Computed values

Compound; Space group; Method; Remark; Result
PtTi₄S₈; C2/m, monoclinic; r2SCAN; metallic, and in good metals electrons carry most of the heat; "bulk modulus divided by modulus of rigidity 1.96; compressional wave velocity 5.25 km/s; shear-wave speed c_s 2.89 km/s; average acoustic velocity 3.22 km/s; T_D 365 K; minimum lattice thermal conductivity κ_min 0.89 W/m·K"
Li₄CeCu₃F₁₂; Im3̄, cubic; r2SCAN+U; -; "volume-normalised absorption cross-section of a small spherical particle in water over 400–700 nm 0.24 μm²/μm³; volume-normalised absorption cross-section of a small spherical particle in water over 700–1350 nm 0.03 μm²/μm³"
Tl2CuPu3O12; C2/m; r2SCAN shifted to the HSE06 gap; -; "long-wavelength limit of the optical refractive index n_∞ 2.35; electronic part of the relative permittivity (ε_el) 5.52; refractive index at 589 nm 2.60; double refraction at long wavelengths 0.193; optical anisotropy Δn (589 nm) 0.296; optical absorption edge at 1 μm⁻¹ (direct transitions only) 2.37 eV"
Np₄PuS₁₀; I4/m, tetragonal; HSE06; -; calculated bandgap energy 1.42 eV